crystal & space group & system & functional & remark & result \\
\hline
MgLuAlO4 & R3m & - & BEEF-vdW & - & mh* (harmonic average over directions) 2.114 m0 \\
Y₂PdGa₂ & C2/m, #12 & - & PET-OMat-S (machine-learned potential) & - & V/N 21.7 Å³/atom \\
MgPt₂Al & I4/mmm, #139 & silver-for-magnesium substitution (Ag(Mg)), 1 out of 8 & DFT-HSE06 & - & density of states N(E) averaged over approximately EF ± 0.4 eV 0.193 states/eV per atom \\
Ti6In2N & Fm-3m & (111) surface, 9.5 Å film & DFT-r2SCAN & - & mean nearest-neighbour (NN) spacing 2.261 Å; separation of the film's two opposite outermost atomic planes 7.901 Å; shortest interatomic distance d_min 2.039 Å \\
YRhBC & P4/nmm, #129 & neutral carbon-on-boron antisite defect (C(B)), supercell size: 32 atoms, reference: pure elements & rMS-RPBEl & doubtful: it includes the strain energy of another functional's geometry & energy of formation 0.84 eV \\
Zn₂SnSe₄ & I4̄2m, #121 & indium-for-tin substitution (In(Sn)), 1 out of 5 & SevenNet-l3i5 (machine-learned potential) & - & substitution energy E_sub 0.05 eV \\
FeCo2B4 & Immm & - & r²SCAN+rVV10 & - & density of states N(E) averaged over approximately EF ± 0.4 eV 0.349 states/eV per atom; spin polarisation in the vicinity of the Fermi level 10.73 %; maximum atom-resolved spin moment 2.098 μ_B \\
Ru3RhAl4 & P4/mmm & - & DFT-HSE06 & - & density of states N(E) averaged over approximately EF ± 0.2 eV 0.473 states/eV per atom \\